Cu6Au3Be2Zn4 [C2/m] by r²SCAN => density 10.73 g/cm³, energy above competing phases 54 meV/atom, cohesive energy 3.22 eV/atom, states at Fermi level 0.23 per eV per atom
Sn7InCu4Rh4Zr8 [No. 3] by r²SCAN => density 7.89 g/cm³, energy above competing phases -15 meV/atom, cohesive energy 5.17 eV/atom, states at Fermi level 0.39 per eV per atom
Li3As4O12 [C2/m] by r²SCAN => density 4.54 g/cm³, energy above competing phases 189 meV/atom, cohesive energy 4.04 eV/atom
Al3Ga5PdO14 [No. 1] by r²SCAN => density 5.80 g/cm³, energy above competing phases 29 meV/atom, cohesive energy 5.24 eV/atom
Ga2NiCo [No. 225] by r²SCAN => density 8.94 g/cm³, energy above competing phases 33 meV/atom, cohesive energy 4.05 eV/atom, states at Fermi level 0.23 per eV per atom
AlCo2P [No. 123] by r²SCAN => density 5.45 g/cm³, energy above competing phases 226 meV/atom, cohesive energy 4.41 eV/atom, states at Fermi level 0.39 per eV per atom
hexagonal GaTe [P63/mmc] by r2SCAN+rVV10 => density 5.38 g/cm³, energy above competing phases -83 meV/atom, cohesive energy 3.18 eV/atom; vs experiment: GaTe (monoclinic, C2/m): density 5.44 g/cm³
CuPt2Pd4Co [No. 123] by r²SCAN => density 13.69 g/cm³, energy above competing phases 9 meV/atom, cohesive energy 4.64 eV/atom, states at Fermi level 1.00 per eV per atom
Ba2V2O7 [C2/c] by LAK => density 4.48 g/cm³
Ni [Fm-3m] by r²SCAN => density 9.26 g/cm³, energy above competing phases 0 meV/atom, cohesive energy 4.65 eV/atom, states at Fermi level 1.18 per eV per atom; vs experiment: density 8.91 g/cm³ (fc cubic, 293 K), cohesive energy 430.1 kJ/mol (enthalpy of atomisation)
Al2Re [No. 139] by r²SCAN => density 9.25 g/cm³, energy above competing phases 76 meV/atom, cohesive energy 5.20 eV/atom, states at Fermi level 0.45 per eV per atom
Zr12Hg2N11 [No. 164] by r²SCAN => density 8.27 g/cm³, energy above competing phases 19 meV/atom, cohesive energy 6.60 eV/atom, states at Fermi level 0.33 per eV per atom
NiPd2AlSi2 [Pnma] by r²SCAN => density 7.01 g/cm³, energy above competing phases 84 meV/atom, cohesive energy 4.86 eV/atom, states at Fermi level 0.22 per eV per atom
Be2RuH6 [No. 148] by r²SCAN => density 2.99 g/cm³, cohesive energy 3.21 eV/atom
GaNi2Ge2 [No. 164] by r²SCAN => density 7.83 g/cm³, energy above competing phases 148 meV/atom, cohesive energy 4.10 eV/atom, states at Fermi level 0.57 per eV per atom
Ac3CsSb2S2 [No. 166] by r2SCAN+rVV10 => density 6.31 g/cm³, energy above competing phases 26 meV/atom, cohesive energy 4.82 eV/atom
Au4Ti5 [No. 139] by r²SCAN => density 11.13 g/cm³, cohesive energy 4.54 eV/atom, states at Fermi level 0.49 per eV per atom
Ag5Mg3 [No. 115] by r²SCAN => density 7.14 g/cm³, energy above competing phases 20 meV/atom, cohesive energy 2.59 eV/atom, states at Fermi level 0.30 per eV per atom
GaCu3La5Si4BrF [No. 160] by r2SCAN+rVV10 => density 5.80 g/cm³, energy above competing phases 32 meV/atom, cohesive energy 5.07 eV/atom, states at Fermi level 0.47 per eV per atom
Ti2Zr3Si3 [No. 42] by r²SCAN => density 5.28 g/cm³, energy above competing phases 97 meV/atom, cohesive energy 5.85 eV/atom, states at Fermi level 0.89 per eV per atom
MgSiO3 [No. 61] by r²SCAN => density 3.21 g/cm³, energy above competing phases -6 meV/atom, cohesive energy 6.05 eV/atom; vs experiment: density 3.2 g/cm³ (enstatite, orthorhombic)
Li7CaBi [P3m1] by r2SCAN+rVV10 => density 2.49 g/cm³, energy above competing phases 102 meV/atom, cohesive energy 2.01 eV/atom, states at Fermi level 0.30 per eV per atom
PdMgBa [No. 129] by r²SCAN => density 5.21 g/cm³, cohesive energy 3.11 eV/atom, states at Fermi level 0.30 per eV per atom
MoIn15O24 [No. 5] by r²SCAN => density 6.98 g/cm³, energy above competing phases 22 meV/atom, cohesive energy 4.58 eV/atom, states at Fermi level 0.12 per eV per atom